{"compound": "FeAm₄OS₆", "space_group": "P6₃mc, hexagonal", "method": "DFT (r2SCAN)", "nearest neighbours (Am–O) [Å]": 2.30, "nearest neighbours (Fe–S) [Å]": 2.38, "nearest neighbours (Am–S) [Å]": 2.75}
{"compound": "GeOCl₂", "space_group": "Pnna, orthorhombic", "method": "r2SCAN+rVV10", "nearest neighbours (Ge–O) [Å]": 1.75, "nearest neighbours (Ge–Cl) [Å]": 2.11}
{"compound": "Ta₂NbBe₉", "space_group": "R3̄m, rhombohedral", "method": "DFT (r2SCAN)", "nearest neighbours (Be–Be) [Å]": 2.15, "nearest neighbours (Ta–Be) [Å]": 2.58, "nearest neighbours (Nb–Be) [Å]": 2.63}
{"compound": "Sc₂At₂Cl", "space_group": "C2/m, monoclinic", "method": "r2SCAN+rVV10", "nearest neighbours (Sc–Cl) [Å]": 2.48, "nearest neighbours (Sc–At) [Å]": 2.95}
{"compound": "EuMg(CO₃)₂", "space_group": "R3̄, rhombohedral", "method": "DFT (r2SCAN)", "nearest neighbours (C–O) [Å]": 1.29, "nearest neighbours (Mg–O) [Å]": 2.07, "nearest neighbours (Eu–O) [Å]": 2.55}
{"compound": "MgGaAl", "space_group": "P6̄m2, hexagonal", "method": "DFT (r2SCAN)", "nearest neighbours (Ga–Al) [Å]": 2.63, "nearest neighbours (Mg–Mg) [Å]": 3.03}
{"compound": "Ti₃PdN", "space_group": "I4/mcm, tetragonal", "method": "DFT (r2SCAN)", "nearest neighbours (Ti–N) [Å]": 2.06, "nearest neighbours (Ti–Pd) [Å]": 2.68}
{"compound": "magnesium dititanate (MgTi₂O₅)", "space_group": "C2/c, monoclinic", "method": "DFT (r2SCAN)", "nearest neighbours (Ti–O) [Å]": 1.81, "nearest neighbours (Mg–O) [Å]": 2.07}
{"compound": "BaPdSnSb", "space_group": "Cmcm", "method": "r2SCAN+rVV10", "nearest neighbours (Pd–Sb) [Å]": 2.64, "nearest neighbours (Pd–Sn) [Å]": 2.71, "nearest neighbours (Ba–Sb) [Å]": 3.59}
{"compound": "SrAgSi₃", "space_group": "I4mm, tetragonal", "method": "DFT (r2SCAN)", "nearest neighbours (Si–Si) [Å]": 2.51, "nearest neighbours (Ag–Si) [Å]": 2.56, "nearest neighbours (Sr–Si) [Å]": 3.32}
{"compound": "YScO2S", "space_group": "P21/m", "method": "DFT (r2SCAN)", "nearest neighbours (Sc–O) [Å]": 2.03, "nearest neighbours (Y–O) [Å]": 2.24, "nearest neighbours (Sc–S) [Å]": 2.57}
{"compound": "Ca₂Zn₂Ga", "space_group": "Immm, orthorhombic", "method": "DFT (r2SCAN)", "nearest neighbours (Zn–Zn) [Å]": 2.57, "nearest neighbours (Zn–Ga) [Å]": 2.60, "nearest neighbours (Ca–Zn) [Å]": 3.14}
{"compound": "Pt₄Cu₃Ga", "space_group": "P4/mmm, tetragonal", "method": "DFT (r2SCAN)", "nearest neighbours (Pt–Cu) [Å]": 2.60, "nearest neighbours (Pt–Ga) [Å]": 2.60}
{"compound": "Mg₃Rh₄In", "space_group": "R3̄m, rhombohedral", "method": "DFT (r2SCAN)", "nearest neighbours (Mg–Rh) [Å]": 2.66, "nearest neighbours (Rh–In) [Å]": 2.71}
{"compound": "LaAu₂Ga₃", "space_group": "C2/m, monoclinic", "method": "DFT (r2SCAN)", "nearest neighbours (Ga–Ga) [Å]": 2.51, "nearest neighbours (Au–Ga) [Å]": 2.55, "nearest neighbours (La–Ga) [Å]": 3.09}
{"compound": "LaRh₆Ge₃Sb", "space_group": "P6̄m2, hexagonal", "method": "DFT (r2SCAN)", "nearest neighbours (Rh–Ge) [Å]": 2.50, "nearest neighbours (Rh–Sb) [Å]": 2.58, "nearest neighbours (La–Rh) [Å]": 3.16}
{"compound": "Ni₂CuAl", "space_group": "I4/mmm, tetragonal", "method": "DFT (r2SCAN)", "nearest neighbours (Ni–Al) [Å]": 2.47, "nearest neighbours (Ni–Cu) [Å]": 2.47}
{"compound": "Fr₃Ca₂I₇", "space_group": "I4/mmm, tetragonal", "method": "r2SCAN+rVV10", "nearest neighbours (Ca–I) [Å]": 3.05, "nearest neighbours (Fr–I) [Å]": 3.85}
{"compound": "La₂Pd₄InGa₃", "space_group": "P4̄m2, tetragonal", "method": "DFT (r2SCAN)", "nearest neighbours (Pd–Ga) [Å]": 2.48, "nearest neighbours (Pd–In) [Å]": 2.67, "nearest neighbours (La–Pd) [Å]": 3.34}
{"compound": "C₈H₁₂O₄", "space_group": "P1̄, triclinic", "method": "r2SCAN+rVV10", "nearest neighbours (H–O) [Å]": 0.97, "nearest neighbours (C–H) [Å]": 1.09, "nearest neighbours (C–O) [Å]": 1.22}
{"compound": "Ta₃S₄", "space_group": "C2/m, monoclinic", "method": "DFT (r2SCAN)", "nearest neighbours (Ta–S) [Å]": 2.45}
{"compound": "Mg₄RuPtGe₂", "space_group": "P6̄m2, hexagonal", "method": "DFT (r2SCAN)", "nearest neighbours (Pt–Ge) [Å]": 2.48, "nearest neighbours (Ru–Ge) [Å]": 2.48, "nearest neighbours (Mg–Ge) [Å]": 2.87, "nearest neighbours (Mg–Mg) [Å]": 2.87}
{"compound": "Ba₈Ta₇O₂₄", "space_group": "P3m1, trigonal", "method": "DFT (r2SCAN)", "nearest neighbours (Ta–O) [Å]": 1.85, "nearest neighbours (Ba–O) [Å]": 2.63}
{"compound": "NaNb3Te4O16", "space_group": "P21/m", "method": "DFT (r2SCAN)", "nearest neighbours (Te–O) [Å]": 1.82, "nearest neighbours (Nb–O) [Å]": 1.85, "nearest neighbours (Na–O) [Å]": 2.48}